Computed values

| crystal | space group | system | theory | remark | result |
|---|---|---|---|---|---|
| a-In–Ga–Zn–O with cation ratio In:Ga:Zn = 2:1:2 | - | In atom (bonded to 5 O; to 6 O without the defect; 3.61 Å from the defect) at an O vacancy (charge +2; the missing O was bonded to 2 In and 2 Zn; nearest metals Zn at 1.8 Å, In at 2.3 Å, Zn at 2.9 Å, In at 2.9 Å and Zn at 3.2 Å) | r²SCAN | such values missed their lab check, which had only other elements; a learned potential made the glass | C_Q (e²qQ/h) of ¹¹⁵In -233 MHz; asymmetry parameter of the nuclear quadrupole interaction 0.49 |
| non-crystalline InGaZnO4 | - | O atom (bonded to 1 In and 3 Zn; 3.18 Å from the defect) at interstitial H (charge +1; as a hydroxyl; nearest metals Zn at 2.3 Å, Ga at 2.4 Å, Zn at 2.8 Å, In at 3.0 Å and Ga at 3.1 Å) | r²SCAN | not checked against measurements; a learned potential made the glass; the structure isn't a minimum in HSE06; includes a lasting rearrangement of the glass; without the cell's charged background, about 0.2 eV higher per unit of positive charge; with the core hole its sign may differ | initial-state O 1s binding energy relative to the average for oxygen in the defect-free film 0.32 eV; O 1s binding energy shift in the initial-state approximation, relative to the same atom without the defect 0.17 eV |
| elementary step Al(CH3CH(CH2)CH3)2* + TiCl4* → Al(CH3CH(CH2)CH3)2Cl* + TiCl3* on γ-TiAl(110) with Al termination | - | - | rev-vdW-DF2 | this method puts whole depositions too far uphill | ΔE_rxn (species adsorbed separately) 0.32 eV |
| substitutional O on one Si site 1.5 Å below the Si-terminated IrSi(011) surface | - | indexed with b < a < c, O off-site after relaxation | r2SCAN+rVV10 on rescaled rev-vdW-DF2 geometries | the same calculation in rev-vdW-DF2 missed its lab check on pure metals; metastable, as the impurity lies lower away from the site | substitution energy of O for Si (O referenced to gas-phase H2O minus H2, Si to solid Si) 3.65 eV; energy change on moving the impurity to this site from an equivalent site 4.5 Å below the surface -1.37 eV |
| CoSi2 | - | A step (close-packed, with a square microfacet) on the (111) surface, structure: fluorite (C1), reconstruction: none, terrace termination: full Si-Co-Si layer, step height: one layer, vicinal surface: (223), terrace width: 15.2 Å, edge termination: third lowest in PBEsol energy at mid-range μ, least coordinated atom: Co (CN 4), Si deficiency relative to bulk and terraces: 1 per period | LDA on rescaled PBEsol geometries | the same calculation in r2SCAN+rVV10 missed its lab check | step formation energy per period at chemical potentials midway between the elemental limits 1645 meV; step line energy at the midpoint of the chemical potential range bounded by the pure elements 440.1 meV/Å; cobalt-rich step-edge formation energy per repeat (μ_Co at its pure-element value) 1183 meV; silicon-rich step-edge formation energy per repeat (μ_Si at its pure-element value) 2107 meV |
| alpha-Ga2O3 | R-3c | Mg_Ga | DD-RSH-CAM | - | closest magnesium–oxygen distance, charge state +1 1.92 Å; off-center distance of the Mg dopant, charge state +1 0.23 Å; closest magnesium–oxygen distance, charge state 0 1.99 Å; off-center distance of the Mg dopant, charge state 0 0.12 Å; closest magnesium–oxygen distance, charge state -1 2.00 Å; off-center distance of the Mg dopant, charge state -1 0.02 Å |
| O_i in the Ru(0001)/a-SiO2/Ru(0001) stack with 1.1 excess O per nm² | - | 3.5 Å into the electrode, measured from interface 1, 10.5×10¹³/cm² | r²SCAN | one site in one model; not checked against measurements | defect formation energy for electrons exchanged with the electrode Fermi level, with respect to O2 molecules 0.95 eV |
| amorphous Al2O3 with 7.2 OH per nm² | - | reaction [C5H5N]* + MoO2Cl2 → [C5H5N]·MoO2Cl2 at a full inhibitor layer of pyridine (bound by pyridine → pyridine*; 0.9 per nm²), 1.11 nm² cell | optB88-vdW//r2SCAN+rVV10 | not checked against measurements; one patch of a glass that a learned potential made; the slab has a lower form | transition-state energy referenced to the reactants at infinite separation -0.13 eV; activation barrier relative to the adsorbed state 1.61 eV; final-state energy with products adsorbed, relative to reactants at infinite separation -0.60 eV; reaction energy between isolated reactants and isolated products 0.66 eV |
| α-cristobalite SiO2(101) with a single-silanol density of 4.9 × 10^14 cm⁻² | - | etch step (*O)3Si(OH) + HCl(g) + H2O(g) → (*O)3SiCl + H2O(g) + H2O(g) (HCl replacing OH, with H2O as the proton's relay), surface unit cell of 1.63 nm² | ωB97M-V//r2SCAN+rVV10 | r2SCAN+rVV10 missed its lab check on barriers; a higher saddle may lie on the way; the saddle covers only a later part of the step; the saddle covers only part of the step | backward barrier from the adsorbed product state 0.37 eV |
| monoanion [LaF3(OH)(H2O)3]⁻ in water solution | - | capped trigonal prismatic, singlet | B3LYP-D4/C-PCM with 12 explicit outer waters | - | La–F bond length (avg.) 2.418 Å; d_avg(La–OH) 2.491 Å; mean La–O(aqua) distance 2.707 Å; number of solute–H···OH₂ hydrogen bonds to the outer waters 6; number of HOH···solute hydrogen bonds from the outer waters 11 |
| H⁻ formation from gaseous CF3SO3H by electron-induced ion-pair dissociation, leaving a rearranged CF3SO3⁺ fragment | - | parent molecule: trifluoromethanesulfonic acid | CCSD(T)//ωB97X-D3(BJ) | not checked against measurements | thermodynamic threshold (T = 0 K) 12.45 eV |
| amorphous HfO2 with 6.7 OH per 100 Å² of surface | - | reaction O-[C4H12NSi]* + HfCp2Cl2 → O-Hf(C5H5)2Cl* + [C4H12NSi]Cl (HfCp2Cl2 = dichlorobis(cyclopentadienyl)hafnium) at a full inhibitor layer of bis(dimethylamino)dimethylsilane (bound by SiMe2(NMe2)2 + H* → SiC4H12N* + C2H7N; 1.7 per nm²), 1.19 nm² surface unit cell, gas-phase pressure of 10 Pa | transition-state theory on HSE06-D3(BJ)//r2SCAN+rVV10 | not checked against measurements; from a constrained structure, not a true saddle; one patch of a glass that a learned potential made; the final products' energy is unknown; with estimated vibrations | base-10 logarithm of the per-site net rate in s⁻¹ at 150 °C, assuming no competing reactions -38.1; base-10 logarithm of the per-site net rate in s⁻¹ at 250 °C, assuming no competing reactions -30.9; base-10 logarithm of the per-site net rate in s⁻¹ at 350 °C, assuming no competing reactions -26.0 |